At the HSE06 level, NaCaAlSi₂O₇ (Cmm2, orthorhombic) shows a calculated Eg of 6.46 eV.

According to HSE06, Ag₂MgSiS₄ (I4̄, tetragonal) has a calculated Eg of 2.92 eV.

At the HSE06 level, Ca₇Sn₁₆ReO₃₂ (Cm, monoclinic) shows a calculated Eg of 1.14 eV.

At the HSE06 level, CaSn₄Te₅ (I4/mmm, tetragonal) shows a calculated Eg of 0.55 eV.

At the HSE06 level, Sr₂GaTaO₆ (I4/m, tetragonal) shows a calculated Eg of 5.69 eV.

At the DD-r2SCANH with spin-orbit coupling level, CaHfO3 (R-3) shows a calculated Eg of 7.93 eV.

According to HSE06, Sr₃Ga₃N₅ (P1̄, triclinic) has a calculated Eg of 2.62 eV.

At the r2SCAN level, AgPt5Se8 (F-43m) shows a calculated Eg of 0.00 eV.

According to an optimally tuned hybrid with spin-orbit coupling, In₃AlAs₄ (P4̄3m, cubic) has a calculated Eg of 0.97 eV.

According to DD-r2SCANH, double perovskite Ba₂HoNbO₆ (remark: 4f levels left out) has a calculated Eg of 5.37 eV.

According to HSE06, Cs₃OCl (Pnma, orthorhombic) has a calculated Eg of 2.89 eV.

At the DD-r2SCANH with spin-orbit coupling level, TiSnO₄ (Cmmm, orthorhombic) shows a calculated Eg of 3.95 eV.

According to r2SCAN, Nd₂Ni₂Al (Immm, orthorhombic) (remark: 4f levels left out) has a calculated Eg of 0.00 eV.

At the r2SCAN level, RuAsSe (P21/c) shows a calculated Eg of 0.72 eV.

At the HSE06 level, CdGa₄Sb₄Se (R3m, rhombohedral) shows a calculated Eg of 0.80 eV.

According to G0W0 with spin-orbit coupling, BaAg₂PbS₃ (P2₁/c, monoclinic) has a calculated Eg of 2.23 eV.